Simulation summary

compound	space group	system	method	result
Zr<sub>3</sub>MgN	Pm-3m, cubic	neutral Mg-on-Zr antisite defect, supercell of 35 atoms	DFT (PBEsol)	N(E) within ~0.4 eV of E<sub>F</sub> 0.553 states/eV per atom
CoO<sub>8</sub>Cl<sub>2</sub>	R-3, rhombohedral	free-standing 2D crystal, 1 monolayer	hybrid DFT (HSE06)	ionization potential (IP) 9.3 eV